Sr5Se2S2Te in Immm | PET-OMat-S (machine-learned potential) | average volume per atom 31 Å³/atom
La2Pd4P3 in I-4m2 | HISS+SOC | electronic DOS in a window of about ±0.2 eV centered on the Fermi energy 0.184 states/eV per atom
CuPN2 in I-42d, -1.6% uniaxial deformation along [001] | HSE06 | average volume per atom 10 Å³/atom
LiBa2O6Br in Fm-3m | PBEsol (remark: doubtful) | harmonic mean of the directional hole effective masses 1.589 mₑ
4Hc-TaSe2 | r2SCAN+D3(BJ) | electronic DOS in a window of about ±0.4 eV centered on the Fermi energy 0.635 states/eV per atom
Na2HfF6 in Immm | SevenNet-l3i5 (machine-learned potential) (remark: without LO-TO splitting) | ω_max(Γ) 521 cm^-1
Mg2SnSiN4 in I-4 | PBEsol+D3 | harmonic mean of the directional hole effective masses 1.004 mₑ | shear modulus (VRH average) 69.13 GPa | VRH-averaged elastic modulus E 179.1 GPa | c11 226.2 GPa | c12 95.99 GPa
Ba2Cu2MnO2Se2 in I4/mmm | HSE06 | magnetic moment per atom 0.6 μ_B/atom
SrH2S2 in P-3m1 | revPBE0 | computed minimum direct energy gap 5.741 eV
Sb2GaP2As in I4mm | revTPSS | E_form 0.1 eV per atom
NaAlTe2 in P-3m1 | PBEsol+D3(BJ) | c13 20.61 GPa | c33 66.16 GPa | c44 23.76 GPa | Poisson's ratio from the Hill-averaged bulk and shear moduli 0.246 | longitudinal acoustic velocity (polycrystalline average) 3.975 km s⁻¹ | polycrystalline transverse sound velocity 2.306 km s⁻¹
BaCaCdSb2 in Cmc21, under uniaxial strain of +3% in the [100] direction, other dimensions fixed | PBEsol+D3 (remark: doubtful: the gap is so narrow that the bands may be crossed or inverted) | computed minimum direct energy gap 0.401 eV